r²SCAN gives HfZrN2O [Cm] (+4.5% biaxial strain in the (010) plane, other dimensions held) a m_h* (harmonic average over directions) of 1.093 mₑ, an energy relative to the unstrained structure of 75.14 meV/atom and an average in-plane stress (σ_xx + σ_yy)/2 (tensile > 0) of 20.24 GPa.
rSCAN gives ordered LiTa0.5Nb0.5O3 [R-3] (-2.4% uniaxial strain along [0001]) (remark: doubtful) a m_h* (harmonic average over directions) of 0.867 mₑ.
PBE gives In2Al2P3As [R3m] (-1.2% biaxial strain in the (0001) plane) a m_h* (harmonic average over directions) of 0.221 mₑ, an energy relative to the unstrained structure of 3.274 meV/atom and an average in-plane stress (σ_xx + σ_yy)/2 (tensile > 0) of -1.818 GPa.
PBE+D3(BJ) predicts that ordered W0.75Mo0.25Se2 [Pmm2] (+1.5% biaxial strain in the (010) plane, other dimensions held) has a m_h* (harmonic average over directions) of 0.807 mₑ, an energy relative to the unstrained structure of 5.967 meV/atom and an average in-plane stress (σ_xx + σ_yy)/2 (tensile > 0) of 3.325 GPa.
r²SCAN predicts that ordered Ca0.5Ba0.5SnO3 [P4/mmm] (on the lattice of CaPbSn2O6) (remark: doubtful) has a m_h* (harmonic average over directions) of 1.104 mₑ.
LDA predicts that SnC [P63mc] (+1% biaxial strain in the (0001) plane) has a m_h* (harmonic average over directions) of 0.245 mₑ.
PBEsol predicts that Sc3Ga2AlN6 [Cm] has a m_h* (harmonic average over directions) of 0.793 mₑ.
r²SCAN gives GeBi4Te7 [P-3m1] (at 4 GPa) a m_h* (harmonic average over directions) of 0.030 mₑ.
PBE predicts that a nanosheet of SnS2 has a m_h* (harmonic average over directions) of 0.473 mₑ.
PBE gives Y6ScInN8 [C2/m] (+0.75% uniaxial strain along [001]) a m_h* (harmonic average over directions) of 0.505 mₑ, an energy relative to the unstrained structure of 0.605 meV/atom and a uniaxial stress σ (positive in tension) of 1.935 GPa.
LAK predicts that Al2NP [R3m] (remark: doubtful: the gap is so narrow that the bands may be inverted) has a m_h* (harmonic average over directions) of 0.390 mₑ.
r²SCAN predicts that SnGe4Si7 [Cm] (+0.75% uniaxial strain along [010]) has a m_h* (harmonic average over directions) of 0.165 mₑ, an energy relative to the unstrained structure of 0.573 meV/atom and a uniaxial stress σ (positive in tension) of 1.106 GPa.